First-principles data

rev-vdW-DF2//r2SCAN+rVV10 run on clean W(110) surface, reaction Hf(MeCp)2Me(OMe) → Hf(MeCp)2(OMe)* + Me* (Hf(MeCp)2Me(OMe) = methoxo(methyl)bis(methylcyclopentadienyl)hafnium) at a full inhibitor layer of trimethoxy(propyl)silane (bound by Si(nPr)(OMe)3 → SiC5H13O2* + CH2O* + ½ H2; 2.0 per nm²), less one molecule per cell,, 1.48 nm² periodic slab model (remark: not checked against measurements; other bonds change too; the reference layer relaxed to a lower form) finished: ΔE, separated reactants → adsorbed products = -1.16 eV
rev-vdW-DF2 run on elementary step CH₂CHC(O)CHCHCCH* + O* → CHCHC(O)CHCHCCH* + OH* on Mo(110) (remark: not checked against measurements) finished: ΔE of reaction with adsorbates at infinite separation = 0.48 eV
RPBE//rev-vdW-DF2 run on reaction SiF* + H* → HF* + Si* on Ru/Si-terminated CsCl-type RuSi(110) (remark: not checked against measurements) finished: ΔE of reaction with adsorbates at infinite separation = 1.64 eV
optB88-vdW//rev-vdW-DF2 run on the reaction Al(N(CH3)2)2(acac)* → Al(N(CH3)2)(acac)* + N(CH3)2* on Al/Ni-terminated NiAl(110), acac: acetylacetonate (remark: this method puts whole depositions too far uphill) finished: ΔE of reaction with adsorbates at infinite separation = -0.09 eV
rev-vdW-DF2//r2SCAN+rVV10 run on amorphous HfO₂ with 6.7 OH/nm², reaction O-H* + RuCp2 → O-Ru(C5H5)* + CpH (RuCp2 = bis(cyclopentadienyl)ruthenium), 1.19 nm² periodic slab model (remark: not checked against measurements; one patch of a glass that a learned potential made) finished: ΔE, separated reactants → adsorbed products = 0.39 eV, overall reaction energy, separated reactants to separated products = 1.59 eV, reaction energy between isolated reactants and isolated products, surface annealed = 1.33 eV, energy required to desorb the gaseous product = 1.20 eV
optB88-vdW//r2SCAN+rVV10 run on amorphous SiO₂ with 4.1 OH/nm², reaction O-[C4H12NSi]* + Hf(NEtMe)4 → O-Hf(NEtMe)3* + [C4H12NSi]NEtMe (Hf(NEtMe)4 = tetrakis(ethylmethylamido)hafnium) at a full inhibitor layer of bis(dimethylamino)dimethylsilane (bound by SiMe2(NMe2)2 + H* → SiC4H12N* + C2H7N; 2.1 per nm²), 1.45 nm² periodic slab model (remark: not checked against measurements; one patch of a glass that a learned potential made; the slab has a lower form) finished: ΔE, separated reactants → adsorbed products = -0.06 eV
HSE06-D3(BJ)//r2SCAN+rVV10 with a CCSD(T) cluster correction run on Si(111), with one H on each top Si atom, etch step (*Si)GeBr3 → *SiBr + GeBr2(g) (GeBr2 leaving), 1.15 nm² cell (remark: r2SCAN+rVV10 missed its lab check on desorption) finished: overall reaction energy to the desorbed products = 0.85 eV, ΔE_des of the gaseous product = 0.44 eV
rev-vdW-DF2 run on O elimination from cyclo[C(CH₂CH₃)(O)CHCHCHCH]* to give (EtCp)* + O* on Ru(0001) (remark: not checked against measurements) finished: ΔE of reaction with adsorbates at infinite separation = -1.48 eV
HSE06-D3(BJ)//r2SCAN+rVV10 run on amorphous Al₂O₃ with 7.2 OH/nm², reaction O-[C4H12NSi]* + Mo(NMe2)4 → O-Mo(NMe2)3* + [C4H12NSi]NMe2 (Mo(NMe2)4 = tetrakis(dimethylamido)molybdenum) at a full inhibitor layer of bis(dimethylamino)dimethylsilane (bound by SiMe2(NMe2)2 + H* → SiC4H12N* + C2H7N; 1.8 per nm²), 1.11 nm² periodic slab model (remark: not checked against measurements; one patch of a glass that a learned potential made; the slab has a lower form) finished: overall reaction energy, separated reactants to separated products = 0.86 eV
rev-vdW-DF2 run on the reaction Zn(acac)* → Zn* + acac* on Cu(111), acac: acetylacetonate (remark: this method puts whole depositions too far uphill) finished: ΔE of reaction with adsorbates at infinite separation = 0.80 eV
RPBE//rev-vdW-DF2 run on O atom transfer from adsorbed CH₃CCHC(CH₂)O to the Al-terminated θ-CuAl₂(001) surface, leaving CH₃CCHCCH₂* (remark: not checked against measurements) finished: ΔE of reaction with adsorbates at infinite separation = -1.34 eV
RPBE//rev-vdW-DF2 run on the reaction CH3CO* → CH3* + CO* on Rh(211) (remark: not checked against measurements) finished: ΔE of reaction with adsorbates at infinite separation = -0.55 eV
r2SCAN+rVV10//rev-vdW-DF2 run on loss of one Cl atom from adsorbed SiClCH₂CHCH₂ to the surface, forming SiCH₂CHCH₂* and Cl*, on Si-terminated CoSi₂(111) (remark: not checked against measurements) finished: ΔE of reaction with adsorbates at infinite separation = 0.08 eV
optB88-vdW//rev-vdW-DF2 run on CH₃N(CH₃)CHCHN(CH₃)CH₃* dissociation to CH₃N(CH₃)CHCN(CH₃)CH₃* + H* at the (0001) surface of cobalt (remark: not checked against measurements) finished: ΔE of reaction with adsorbates at infinite separation = -0.29 eV
r2SCAN on r2SCAN+rVV10 geometries run on amorphous GeS₂ network, reaction Ge-S + HF → Ge-F + H-S of one molecule with one Ge-S bond, average of 3 typical bonds (remark: the same calculation in r2SCAN+rVV10 missed its lab check on reaction energies; a learned potential made the glass) finished: product-state energy with the free molecule plus empty glass as the zero of energy (negative = more stable) = 0.07 eV
rev-vdW-DF2//r2SCAN+rVV10 run on H-terminated Ge(100)-(2×1), one H per surface dimer atom, reaction BuSH → SBu* + H* (by S-H scission; BuSH = butanethiol), 1.28 nm² periodic slab model (remark: not checked against measurements) finished: ΔE, separated reactants → adsorbed products = -0.39 eV
r2SCAN+rVV10 run on Cl-covered Nb(110) (3.3 Cl atoms per nm² on the terrace), etch step *NbCl3 + *Cl → NbCl4(g) (the Nb is an adatom, and takes Cl from the terrace), in-plane supercell area: 1.23 nm2 (remark: not checked against measurements) finished: reaction energy with the products still adsorbed = 0.19 eV
r2SCAN+rVV10//rev-vdW-DF2 run on SiH₃(ads) → SiH₂(ads) + H(ads) on CoSi(100) with mixed Co/Si termination (remark: not checked against measurements; the slab's lower magnetic state isn't used) finished: ΔE of reaction with adsorbates at infinite separation = -0.02 eV
rev-vdW-DF2 on r2SCAN+rVV10 geometries run on amorphous Si₃N₄ network, reaction Si-N + HCl → Si-Cl + H-N of one molecule with one Si-N bond, for one representative 1.8 Å Si–N bond, attacked Si coordinated by 4 N, leaving N by 3 Si, at 100° and 135° to the breaking bond (remark: the same calculation in r2SCAN+rVV10 missed its lab check on reaction energies; a learned potential made the glass; other bonds change too; the molecule splits at another bond first) finished: product-state energy with the free molecule plus empty glass as the zero of energy (negative = more stable) = 1.38 eV
rev-vdW-DF2 on r2SCAN+rVV10 geometries run on borophosphosilicate glass with three B and two P to 14 Si (modelled as Si28B6P4O75), reaction P-O + H2O → P-OH + H-O of one molecule with one P-O bond, at one 1.57 Å bond picked as typical, with the attacked P bonded to 4 O, and the leaving O to 1 P and 1 Si at an angle of 127° to the bond (remark: the same calculation in r2SCAN+rVV10 missed its lab check on reaction energies; the glass is a bond-switching model) finished: product-state energy with the free molecule plus empty glass as the zero of energy (negative = more stable) = -0.21 eV
rev-vdW-DF2 run on reaction Al(MeCp)I2* → AlI2* + (MeCp)* on Al/Sc-terminated Al3Sc(111) (remark: this method puts whole depositions too far uphill) finished: ΔE of reaction with adsorbates at infinite separation = -0.37 eV
HSE06-D3(BJ)//r2SCAN+rVV10 run on amorphous WO3 with 4.1 OH per nm² (a model of tungsten's native oxide), carrying the product of O-H* + MoO2Cl2 → O-MoO2Cl* + HCl, reaction MoO2Cl* + H2 → MoHO2* + HCl, 1.46 nm² periodic slab model (remark: not checked against measurements; one patch of a glass that a learned potential made; the precursor's own reaction is doubtful) finished: ΔE, separated reactants → adsorbed products = 0.90 eV, overall reaction energy, separated reactants to separated products = 1.20 eV, reaction energy between isolated reactants and isolated products, surface annealed = 1.05 eV, energy required to desorb the gaseous product = 0.31 eV
RPBE//rev-vdW-DF2 run on reaction Ti(C6H6)* → Ti* + C6H6* on Al-terminated γ-TiAl(110) (remark: this method puts whole depositions too far uphill; may include the slab's own magnetism) finished: ΔE of reaction with adsorbates at infinite separation = 1.65 eV
rev-vdW-DF2 run on the reaction SiI3N(C(CH3)(NCH3))(CH3)* → Me-amd* + SiI3* on Ni/Si-terminated NiSi(111), Me-amd: N,N'-dimethylacetamidinate (remark: not checked against measurements; a lower, chelated state may have been missed) finished: ΔE of reaction with adsorbates at infinite separation = -1.98 eV
RPBE//rev-vdW-DF2 run on the reaction Ta(NH2)I2* → TaI2* + NH2* on N-terminated ε-TaN(10-11) (remark: this method puts whole depositions too far uphill) finished: ΔE of reaction with adsorbates at infinite separation = -0.17 eV
r2SCAN+rVV10 run on hydroxylated monoclinic ZrO2(-111), with 4.5 bridging OH per nm², reaction O-H* + MoCl5 → O-MoCl4* + HCl at a full inhibitor layer of (dimethylamino)trimethylsilane (bound by SiMe3(NMe2) + H* → SiC3H9* + C2H7N; 3.0 per nm²), 1.33 nm² cell (remark: not checked against measurements; a surface atom is drawn up, over an unknown barrier; other bonds change too) finished: overall reaction energy, separated reactants to separated products = -0.22 eV
rev-vdW-DF2 run on H-elimination step cyclo[CH₂CH₂CH₂CH₂CH₂CH₂]* → cyclo[CH₂CH₂CH₂CH₂CH₂CH]* + H* on an Ir(111) slab (remark: not checked against measurements) finished: ΔE of reaction with adsorbates at infinite separation = -0.11 eV
r2SCAN+rVV10//rev-vdW-DF2 run on formation of CH₂C* and H* from CH₃C* on the Mo/N-terminated β-Mo₂N(001) slab (remark: not checked against measurements) finished: ΔE of reaction with adsorbates at infinite separation = -0.18 eV
optB88-vdW//rev-vdW-DF2 run on reaction Si₂H₆* + Cl* → SiH₃SiH₂* + HCl* on Si-terminated TaSi₂(101̄2) (remark: not checked against measurements; an adsorbate has partly split) finished: ΔE of reaction with adsorbates at infinite separation = 1.12 eV
rev-vdW-DF2//r2SCAN+rVV10 run on hydroxylated bixbyite In2O3(111), with 3.4 bridging OH per nm², reaction O-H* + HfCl4 → O-HfCl3* + HCl (first ligand exchange), 1.78 nm² cell (remark: not checked against measurements; other bonds change too) finished: reaction energy ΔE, separated reactants → separated products = -0.67 eV, reaction energy ΔE, separated reactants → adsorbed products (before desorption) = -0.93 eV, energy of desorption of the gaseous product = 0.26 eV
rev-vdW-DF2 run on reaction NiCp2* → Ni(Cp)* + (Cp)* on Ni-terminated δ-Ni2Si(100) (axes b < a < c) (remark: this method puts whole depositions too far uphill) finished: ΔE of reaction with adsorbates at infinite separation = -2.47 eV
rev-vdW-DF2 run on the reaction SiF* → F* + Si* on Si/Ti-terminated C54-TiSi2(131) (axes a < b < c) (remark: not checked against measurements) finished: ΔE of reaction with adsorbates at infinite separation = -0.88 eV